clean C54 TiSi2(001) surface, surface Ti atom (bonded to 8 Si, and to Cl of the adsorbate; 0.1 Å above the adsorbate-free surface's top heavy atom; one of 2 alike) beside reacted SiCl2 (split into Si (on Si and Ti) and 2 × Cl (on Ti)), adsorbate coverage of 0.64 per nm²
functional: RPBE ΔSCF on r²SCAN+rVV10 geometries
remark: its lab check passed, but had no case like this; the thin slab distorts; the surface is metastable, as it has a lower form; other products may be lower
Ti 2p3/2 binding energy shift relative to the substrate peak: 0.81 eV

fluorinated anatase TiO2(101) bearing F at 5.2 terminal and 5.2 bridging sites per nm², surface Ti atom (bonded to 2 F and 4 O, and to N of the adsorbate; 1.3 Å below the adsorbate-free surface's top heavy atom) beside intact adsorbed pyridine, adsorbate coverage of 0.86 per nm²
functional: PBEsol ΔSCF on r²SCAN+rVV10 geometries
remark: its lab check passed, but had no case like this; less sure, as electrons probably drifted into a level that the hole pulls down; less sure for a transition metal in a compound
Ti 2p3/2 binding energy shift relative to the substrate peak: 0.55 eV

bare TiN(100) surface, surface Ti atom (bonded to 5 N, and to Si of the adsorbate; level with the adsorbate-free surface's top heavy atom) beside the adsorbed product of the step Si2H6 → SiH3* + SiH3*, adsorbate coverage of 0.86 per nm²
functional: RPBE ΔSCF on r²SCAN+rVV10 geometries
remark: its lab check passed, but had no case like this; the product may have lower forms
Ti 2p3/2 binding energy shift relative to the substrate peak: -0.09 eV

clean Ge(100)-p(2×2) with buckled dimers, Ti atom (in Cl3Ti; bonded to 3 Cl, and to 2 Ge of the surface) of the adsorbed product of the step TiCl4 → TiCl3* + Cl*, adsorbate coverage of 0.78 per nm²
functional: HSE06 ΔSCF on r²SCAN+rVV10 geometries
remark: not checked against measurements; the product may have lower forms; less sure, as electrons probably drifted into a level that the hole pulls down; less sure for a transition metal in a compound
E_B(Ti 2p3/2) − E_B(Ti 2p3/2 of Ti bonded to 4 Cl in gas-phase TiCl4): -4.57 eV

β-Si3N4(0001) surface with 6.0 NH2 and 6.0 NH groups per nm², Ti atom (in a molecule with no bond to the surface; bonded to 4 N) of intact adsorbed Ti(NMe2)4, adsorbate coverage of 0.67 per nm²
functional: HSE06 ΔSCF on r²SCAN+rVV10 geometries
remark: not checked against measurements; less sure for a transition metal in a compound
core-level Ti 2p3/2 binding-energy shift (relative to Ti bonded to 4 N in gaseous Ti(NMe2)4): -0.57 eV

a-HfO2 (6.7 F/nm²), Ti atom (bonded to 4 Cl, and to O and F of the surface) of intact adsorbed TiCl4, adsorbate coverage of 0.84 per nm²
functional: PBEsol ΔSCF on r²SCAN+rVV10 geometries
remark: not checked against measurements; one small patch, and a learned potential made the glass; the surface is metastable, as it has a lower form; a bond of the surface opens; less sure, as electrons probably drifted into a level that the hole pulls down; less sure for a transition metal in a compound
E_B(Ti 2p3/2) − E_B(Ti 2p3/2 of Ti bonded to 4 Cl in gas-phase TiCl4): -1.39 eV

AlN(10-10) with coadsorbed NH2 and H, one on each first-layer Al and N atom, respectively, Ti atom (in Cl3Ti; bonded to 3 Cl, and to 2 N of the surface) of the adsorbed product of the step N-H* + TiCl4 → N-TiCl3* + HCl, adsorbate coverage of 1.08 per nm²
functional: PBEsol ΔSCF on r²SCAN+rVV10 geometries
remark: not checked against measurements; the product may have lower forms; less sure for a transition metal in a compound
E_B(Ti 2p3/2) − E_B(Ti 2p3/2 of Ti bonded to 4 Cl in gas-phase TiCl4): -5.08 eV

clean Pt(111), Ti atom (in Cl2Ti; bonded to 2 Cl, and to 4 Pt of the surface) of the adsorbed product of the step TiCl3* → TiCl2* + Cl* (earlier: TiCl4 dissociates at its bond to Cl), adsorbate coverage of 0.94 per nm²
functional: r²SCAN ΔSCF on r²SCAN+rVV10 geometries
remark: not checked against measurements; the program warned about the relaxation's electronic state; the product may have lower forms; less sure for a transition metal in a compound
Ti 2p3/2 BE shift from Ti with 4 bonded Cl neighbors in TiCl4 vapor (WF of the adsorbate-free surface added): -3.98 eV
titanium 2p3/2 chemical shift (initial-state part, relative to titanium bonded to 4 Cl in TiCl4 vapour, after adding the work function of the surface without adsorbates): -0.78 eV
final-state (FS) term of the Ti 2p3/2 CLS (ref. Ti bound to 4 Cl in TiCl4 gas, adsorbate-free surface WF added): -3.20 eV

amorphous Ta2O5 with 4.7 OH per nm², Ti atom (in C6H15O3Ti; bonded to 3 O, and to 3 O of the surface) of the adsorbed product of the step O-Ti(OiPr)3* + H2O → O-Ti(OH)(OiPr)2* + iPrOH (earlier: Ti(OiPr)4 binds at O-H and loses OiPr as iPrOH), coverage 0.79 per nm²
functional: HSE06 ΔSCF on r²SCAN+rVV10 geometries
remark: not checked against measurements; one small patch, and a learned potential made the glass; the surface is metastable, as it has a lower form; the product may have lower forms; less sure for a transition metal in a compound
core-level Ti 2p3/2 binding-energy shift (relative to Ti bonded to 4 O in gaseous Ti(OiPr)4): -0.05 eV